First-principles data

[one-shot HSE06 on r²SCAN+rVV10 orbitals and geometries] substrate-free film of 8 cation layers cut parallel to (11-20) from a wurtzite-type ZnO crystal (P63mc), no adsorbates (remark: not checked against measurements): specific surface energy (mean of both faces) = 1.04 J/m2, relative energy (bulk P63mc wurtzite taken as zero) = 235.9 meV per cation
[transition-state theory on r²SCAN+rVV10] amorphous HfO2 with 6.7×10¹⁴ OH/cm², reaction [C6H13S]* + HfCl4 → Cl* + [C6H13S]HfCl3 at a full inhibitor layer of hexanethiol (bound by HexSH + OH* → C6H13S* + H2O; 4.2 per nm²), 1.19 nm² periodic slab, gas held at 10 Pa (remark: not checked against measurements; in the adsorbed product the ligand only bridges to the surface; one patch of a glass that a learned potential made; other bonds change too; the separated products may be too high; with estimated vibrations): kB T² d ln k_des/dT for the gaseous product at 250 °C = 0.93 eV, lg(A/s⁻¹), desorption of the gaseous product, T = 250 °C = 20.5, decadic logarithm of the rate constant for release of the gaseous product from the surface in s⁻¹ at 250 °C = 11.6
[B2GP-PLYP-D3(BJ)//ωB97X-D3(BJ)] gas-phase dissociative electron attachment e⁻ + WO2(NEtMe)2 → WO2(NEtMe) + NEtMe⁻ (remark: not checked against measurements): thermodynamic energy threshold E_thr at 0 K = 3.46 eV
[RPBE on rescaled r²SCAN geometries] cubic Ir (space group #225), freestanding 1.09 nm thick membrane with (110) surface orientation, made, 8-atomic-layer slab, ordered H adsorption on the top side at a coverage of 9.5 × 10¹⁴ atoms/cm², conduction along [1-10] at 300 K (remark: not checked against measurements): width-normalized ballistic conductance at ΔEF = -0.2 eV = 18.6 G₀/nm, width-normalized ballistic conductance at ΔEF = -0.1 eV = 21.3 G₀/nm, width-normalized ballistic conductance at ΔEF = +0.1 eV = 20.9 G₀/nm, width-normalized ballistic conductance at ΔEF = +0.2 eV = 22.1 G₀/nm
[PBEsol ΔSCF on r²SCAN+rVV10 geometries] bare α-Al2O3(0001), Cl atom (bonded to Al of the surface) of reacted Cl2 (split into Cl (on O) and Cl (on Al)), coverage 0.73 per nm² (remark: its lab check passed, but had no case like this; other products may be lower): binding energy Eb of the chlorine 2p3/2 level with respect to the vacuum level of the surface without adsorbates (calibrated to one measured line) = 202.86 eV
[PBE0-D3(BJ)//ωB97X-D3(BJ)] gas-phase dissociative ionization e⁻ + MoCpCl(CO)2 → MoCp(CO)2⁺ + Cl + 2 e⁻ (remark: not checked against measurements; a ground state's spin is unsure): thermodynamic energy threshold E_thr at 0 K = 10.82 eV
[r²SCAN+rVV10] rutile TiO2 with 1 Ti replaced by Al and 1 by Ta in a supercell of 8 formula units, most energetically favorable configuration examined, (001) film with -2% biaxial misfit strain, symmetry Cm (remark: not checked against measurements): O contribution to the valence band maximum = 0.99, normalized projection of the CBM onto Ti atoms = 0.88, normalized projection of the CBM onto O atoms = 0.07, normalized projection of the CBM onto Ta atoms = 0.05
[B3LYP-D4/C-PCM] aqueous cleavage of the Si-H bond of Si(OSiH3)(SiH3)(OH)-H (a cluster model of silicon with oxygen) by OH⁻, explicit solvation by 3 further H2O, 1 mol dm⁻³ etchant, by an associative mechanism (remark: this method missed its lab check): increase in Gibbs energy at 25 °C across the pair of points setting the barrier in ωB97M-V = 44.9 kJ mol⁻¹
[r²SCAN+rVV10] free-standing porous graphene (ten atoms of two edge-sharing hexagons removed, all 8 rim atoms singly H-terminated) with one NH3 molecule on it, physically adsorbed: shortest distance from the molecule's H to the sheet's H = 2.58 Å, longest N-H bond length in the molecule = 1.017 Å, displacement of the most displaced sheet atom = 0.07 Å, magnetic moment from the integrated net spin density = 0.00 μB
[DD-RSH-CAM] 4H-CSi, Rh on the Si site, site 2b, first coordination shell 4 × C, average site–C distance 1.89 Å (remark: less sure for a partly filled d or f shell): (+/0) level relative to the valence band maximum = 1.72 eV, (+/0) level's depth below the conduction band minimum = 1.62 eV, (0/-) level relative to the valence band maximum = 2.25 eV, (0/-) level's depth below the conduction band minimum = 1.09 eV, (-/2-) level relative to the valence band maximum = 2.72 eV, (-/2-) level's depth below the conduction band minimum = 0.62 eV
[r²SCAN+rVV10] clean (110) facet of W, full inhibitor layer of ethanol (bound by EtOH → C2H5O* + ½ H2), 1.48 nm² periodic slab, molecular surface concentration 6.7 nm⁻² (remark: this method missed its lab check on layers' densities and losses): mean reaction energy, ΔE_rxn, per molecule = -1.44 eV, re-adsorption reaction energy of the least strongly bound molecule = -1.05 eV
[B3LYP-D4/C-PCM with no outer waters] [GeF(OH)3(H2O)](aq), trigonal bipyramidal, spin multiplicity 1: bond length r(O-H) at the H bearing the most positive charge = 0.973 Å, ZPE correction = 177.9 kJ mol⁻¹, Ge coordination number = 5
[HISS] substitutional fluorine impurity (F_O) in amorphous In-Ga-Zn-O of composition In:Ga:Zn = 5:1:6, O site originally coordinated by Ga (1.82 Å) and two In (2.15, 2.16 Å), EF at the CBM, referenced to ½F2 and ½O2 (remark: a learned potential made the glass; not checked against measurements; one site in one model; may include the glass's own relaxation): E_form, charge state +1 = -0.52 eV, E_form, charge state -1 = 1.57 eV
[rev-vdW-DF2//r²SCAN+rVV10] atomic F on the (2×1)-reconstructed germanium (100) surface whose dimers each carry one OH and one H, with OH always on the same side of the row, adsorbate surface density 0.78 × 10¹⁸ m⁻² (remark: not checked against measurements; a bond of the surface opens): adsorption energy, negative when adsorption is favourable = -3.59 eV, adsorption energy relative to ½ F2 = -2.41 eV
[LDA] TiO2 in the rutile structure with Sc on 1 of the Ti sites and Cl on 1 of the O sites in 8 formula units, stress-free Cm structure, most stable atomic arrangement found, ideal rutile cell setting (a ≤ b) (remark: the same calculation in PBEsol on the r2SCAN+rVV10 structure missed its lab check): high-frequency dielectric constant along a = 6.58, ion-clamped dielectric constant along b = 6.51, optical dielectric constant along the c axis = 7.43
[PBEsol ΔSCF on r²SCAN+rVV10 geometries] adsorbate-free CoSi2(111) cut to expose an intact Si-Co-Si sandwich layer, O atom (bonded to 2 Si and Co of the surface) of reacted O3 (split into 2 × O (on Si) and O (on Co and Si)), adsorbed at a surface density of 0.91 × 10¹⁴ per cm² (remark: its lab check passed, but had no case like this; other products may be lower): Fermi-referenced O 1s XPS binding energy calibrated to a single measured peak = 531.52 eV
[rev-vdW-DF2] Nb (single atom) / free-standing pristine 1L 1H-TaS2 (remark: not checked against measurements): trans-sheet penetration energy barrier measured from the as-landed position = 2.93 eV
[transition-state theory on r²SCAN+rVV10] a-SiCN:H with 39 at.% H (modeled as Si36N22C28H54), one NO molecule, bottleneck of a single cell, ring of 13 Si + 10 C + 3 N, center 1.89 Å from nearest unperturbed host atom, min. contact N–H 2.14 Å (remark: not checked against measurements; the glass is a bond-switching model; the search can miss sites where the gas takes an electron or reacts; uncertain by an order of magnitude or more; a real film may be far more permeable): log10 of that cell's dilute-gas permeability in mol/(m s Pa) at 25 °C = -20.4, log10 of that cell's dilute-gas permeability in mol/(m s Pa) at 200 °C = -18.5, log10 of that cell's dilute-gas permeability in mol/(m s Pa) at 400 °C = -17.4
[r²SCAN with half a core hole] amorphous phase of In-Ga-Zn-O with 1:1:4 cation stoichiometry, O atom (neighbours Zn at 1.95 Å (which has 4 O), Zn at 1.97 Å (3 O), Zn at 2.00 Å (4 O), In at 2.30 Å (5 O); 1.88 Å from the defect) at an O vacancy (charge +2; the missing O was bonded to 1 In and 3 Zn; nearest metals In at 2.0 Å, Zn at 2.4 Å, Zn at 2.4 Å, Zn at 2.5 Å and Zn at 3.1 Å), smeared by 1 eV, energy axis anchored to the peak position measured for ZnO (remark: such values missed their lab check; a learned potential made the glass): photon energy at which the O K-edge absorption cross section first reaches 0.25 Mb = 531.69 eV, O K-edge XAS centroid (528–548 eV) = 538.55 eV, energy of the 1st of 3 peaks in the oxygen K-edge X-ray absorption spectrum = 533.5 eV, energy of the 2nd of 3 maxima in the oxygen K-edge X-ray absorption spectrum = 536.2 eV, E_peak (O K-edge absorption, peak 3 of 3) = 541.4 eV
[HSE06 ΔSCF on r²SCAN+rVV10 geometries] a-SiO2 with OH coverage of 4.1 nm⁻², Ta atom (in Cl2Ta; bonded to 2 Cl, and to 3 O of the surface) of the adsorbed product of the step O-H* + (O)2TaCl3* → (O)3TaCl2* + HCl (earlier: TaCl5 binds at O-H and loses Cl as HCl, then the grafted group loses Cl as HCl to another O-H), adsorbed at a surface density of 0.69 × 10¹⁴ per cm² (remark: not checked against measurements; one small patch, and a learned potential made the glass; the surface is metastable, as it has a lower form; the product may have lower forms; less sure for a transition metal in a compound): ΔBE(Ta 4f7/2) vs. gas-phase TaCl5 (reference Ta bonded to 5 Cl) = -0.50 eV
[r²SCAN] amorphous InGaZnO4, Zn atom (neighbours O at 2.01, 2.03, 2.06 and 2.09 Å; H at 1.90 Å; nearest metal Zn at 2.86 Å; 1.9 Å from the defect) at an O vacancy holding one H (charge +1; as H on metal; the missing O was bonded to 1 In, 2 Ga and 1 Zn; nearest metals Zn at 2.0 Å, Ga at 2.2 Å, In at 2.3 Å, Zn at 3.3 Å and Ga at 3.4 Å) (remark: not checked against measurements; a learned potential made the glass; includes a lasting rearrangement of the glass; without the cell's charged background, about 0.2 eV higher per unit of positive charge; with the core hole its sign may differ): Zn 1s binding energy shift without final-state effects, relative to the Zn average in the defect-free film = 0.00 eV, initial-state contribution to the Zn 1s binding energy shift, referenced to the same atom with no defect present = 0.56 eV
[rev-vdW-DF2] Mn (single atom) / free-standing pristine 1L 1H-NbS2, at its final position after adsorption (remark: the same calculation in r2SCAN+rVV10 missed its lab check): out-of-plane distance from the center plane of the sheet = 2.29 Å
[r²SCAN+rVV10] (Zn, Hf)-codoped w-GaN with Zn on 4.17% and Hf on 4.17% of cation sites, σ = 0, single SQS configuration, Ga44Zn2Hf2N48 (remark: not checked against measurements): longitudinal acoustic velocity along c (open circuit) = 7.73 km s⁻¹
[r²SCAN molecular dynamics] cubic Si (space group #227), Si primary knock-on atom (PKA), primary knock-on atom with 4 bonds to Si, directed along [1 0.28 0.54], 26° from head-on with a bonded neighbor, aimed 1.0 Å wide of the Si atom 2.1 Å ahead, 144-atom system at 0 K (remark: not checked against measurements; may be too low, as the damage wasn't relaxed): threshold displacement energy for any permanent damage = 19.7 eV, displacement threshold energy Ed for creating a Frenkel pair of any atom = 19.7 eV
[RPBE//rev-vdW-DF2] the reaction CH3N(CH)CH2* → CH3N(C)CH2* + H* on Mo(110) (remark: not checked against measurements): energy of reaction with all species adsorbed separately = -0.37 eV
[r²SCAN+rVV10//rev-vdW-DF2] reaction RhO(MeCp)* → RhO* + (MeCp)* on Rh(111) (remark: the same calculation in rev-vdW-DF2 missed its lab check; close to its periodic image, so may depend on the cell's size; DFT didn't follow the whole path; the slab's lower magnetic state isn't used): forward activation barrier from the adsorbed reactant = 0.64 eV
[ωB97M-V//ωB97X-D3(BJ)] unimolecular gas-phase decomposition of RuF2(CO)2 to RuF2(CO) + CO (remark: not checked against measurements; a ground state's spin is unsure): bond cleavage energy at 0 K = 1.08 eV
[CCSD(T)//ωB97X-D3(BJ)] gas-phase ion-pair formation e⁻ + CH2=C=O → CHCO⁺ + H⁻ + e⁻, parent molecule: ketene (remark: not checked against measurements): thermodynamic energy threshold E_thr at 0 K = 13.72 eV
[r²SCAN] cubic scandium tin boride Sc3SnB (space group #221): a-axis length = 4.647 Å [experiment: a = 4.571 Å (antiperovskite)]
[rev-vdW-DF2] Sc(acac)2 adsorbed on Sc/Si-terminated ScSi(010) (axes c < a < b), acac: acetylacetonate (remark: the program warned about an electronic state): shortest adsorbate-to-substrate Sc–Si bond distance = 2.75 Å, minimum Sc(ads)-Sc(surf) bond distance = 3.27 Å, shortest adsorbate-to-substrate O–Sc bond distance = 2.00 Å, shortest adsorbate-to-substrate C–Sc bond distance = 2.48 Å, longest C–C bond in the adsorbed species = 1.52 Å, largest Sc-O bond length inside the adsorbate = 2.23 Å
[ωB97X-D3(BJ)] gaseous GaEt, name: ethylgallium: Hirshfeld charge of the gallium atom = 0.23 e, Hirshfeld fragment charge of C2H5 = -0.23 e
[rev-vdW-DF2] bare AlN(10-10), band of the rock of CH3 bonded to Si (the 3rd highest in wavenumber of 3 such; one mode per cell) at the reacting site after the step SiMe3(NMe2) → SiMe3* + NMe2*, lateral cell size 0.9 nm² (remark: the product may have lower forms): harmonic frequency = 767 cm^-1